Simulation summary

With r2SCAN-D4//ωB97X-D3(BJ), we obtain for the production of CF3⁻ plus SiCl3 by dissociative attachment of a free electron to vapor-phase Si(CF3)Cl3 (remark: not checked against measurements) a minimum energy thermochemically required for the reaction at 0 K of 1.78 eV. Calculations on the reaction Hf* + Hacac(g) → Hf(acac)* + H* (on O) at a top Hf atom (originally bonded to 6 O) on clean monoclinic HfO2(-111) surface (in-plane supercell area: 1.31 nm2) with HSE06-D3(BJ)//r2SCAN+rVV10 (remark: not checked against measurements) yield a reaction energy of ligand uptake of -2.82 eV. Calculations on a Ti atom (in Cl2Ti; bonded to 2 Cl, and to 4 W of the surface) of reacted TiCl4 (split into Cl2Ti (on W) and 2 × Cl (on W)) on adsorbate-free W (110) facet (coverage = 0.88/nm2) with r2SCAN+rVV10 (remark: other products may be lower) yield a shortest Ti-Cl bond distance of 2.33 Å, a length of the longest titanium–chlorine bond of 2.34 Å, a smallest r(Ti–W) to a substrate atom of 2.63 Å, a longest Ti–W bond length to the surface of 3.02 Å and a height along the surface normal, measured from the adsorbate-free slab's topmost heavy atom of 2.1 Å. Calculations on brookite SnO2 (under stress-free conditions) with DFT-PBEsol (remark: the same calculation in r2SCAN+rVV10 missed its lab check; the brookite cell's phonons weren't tested) yield a total energy with respect to the rutile phase of 169.2 meV per formula unit. With ωB97M-V//PBE0-D3(BJ), we obtain for the gas-phase reaction Al(EtCp)I2 → Al(EtCp)I + I (remark: not checked against measurements) a ΔH_rxn at 298 K of 308.2 kJ/mol. With harmonic transition-state theory on optB88-vdW//rev-vdW-DF2, we obtain for the H-transfer step from adsorbed (CH3)3CNH2 to the Mo(111) surface, (CH3)3CNH2* → (CH3)3CNH* + H* (remark: the same calculation in rev-vdW-DF2 missed its lab check on barriers) a log10 k_fwd (s⁻¹) at 200 °C of 5.9, a log10 k_fwd (s⁻¹) at 300 °C of 7.0, a log10 k_fwd (s⁻¹) at 400 °C of 7.8, a log10 of the reverse rate coefficient in s⁻¹ per surface site at 300 °C, for unit coverages of the reacting species of -0.4 and a reactive sticking coefficient at 300 °C (log10) of 0.0. Calculations on an O atom (bonded to 2 In and 1 Ga; 3.26 Å from the defect) at interstitial H (charge -1; as a hydroxyl; nearest metals In at 2.6 Å, In at 2.7 Å, In at 2.9 Å, Ga at 3.1 Å and In at 3.3 Å) in low-density amorphous structure of InGaZnO4 at 5.53 grams per cubic centimetre with HSE06 on r2SCAN geometries (remark: such values missed their lab check; a learned potential made the glass; metals trap two of the electrons, and in HSE06 such forms are almost never as stable as charge +1; the sign means little, as η is near 1) yield a NQCC C_Q for ¹⁷O of 4.46 MHz. Calculations on MoOF4 adsorbed on a full inhibitor layer of butanethiol (bound by BuSH → C4H9S* + ½ H2; 5.6 per nm²) on bare TiN(100) (1.78 nm² cell) with r2SCAN+rVV10 (remark: not checked against measurements; its electronic state is in doubt; the adsorbed precursor is ionized, so this holds only at about one per cell; the reference layer relaxed to a lower form) yield a non-dissociative adsorption energy (negative if bound) of -0.72 eV. Calculations on the reaction C6H6* → cyclo[CCHCHCHCHCH]* + H* on Si-terminated C54-TiSi2(111) with rev-vdW-DF2 yield a stretched C-H bond length in the TS geometry (bond breaking) of 1.50 Å, an abs(ν_imag) at the TS, rigid slab of 976 cm^-1, a net Bader charge of the adsorbate at the transition state of -0.59 e and a zero-point vibrational energy correction to the forward reaction barrier of -0.18 eV. With HSE06-D3(BJ)//r2SCAN+rVV10, we obtain for the etch step *AlCl + HCl(g) → *AlCl-Cl + H (on 1 N) (HCl splitting its H-Cl bond; once the site has reacted with 1 HCl) on unpassivated AlN(10-10) surface (lateral cell size: 0.93 nm²) (remark: not checked against measurements; a barrierless path may exist; a higher saddle may lie on the way; the saddle covers only a later part of the step) an activation energy relative to the start of the reaction path of 0.36 eV and a transition state energy E_TS referenced to the free reactants of -2.90 eV. With B3LYP-D4/C-PCM, we obtain for the wet chemical oxidation of the Ge-Si bond in SiGe (cluster model GeH2(SiH3)-SiH3) by HO2⁻ in water (6 more waters included explicitly, 1 mol dm⁻³ etchant, oxidation proceeds stepwise) (remark: this method missed its lab check; ωB97M-V's barriers for Ge and SiGe are far above those from measured etch rates) a free-energy increase ΔG at 25 °C between the two states identified by ωB97M-V as setting the barrier of 57.2 kJ/mol. With transition-state theory on r2SCAN+rVV10, we obtain for the reaction Si-H + H2O → Si-OH + H2 of one molecule with one Si-H bond in Si52N56H16 model of Si-rich a-SiN:H with 13% hydrogen content (at one 1.49 Å bond picked for a low transition state, with the attacked Si bonded to 1 H, 2 N and 1 Si, and the leaving H to 1 Si) (remark: not checked against measurements; the glass is a bond-switching model; no tunnelling or back reaction) a lg A at 900 °C (prefactor A in s⁻¹, incl. ZPVE contribution) of 13.4.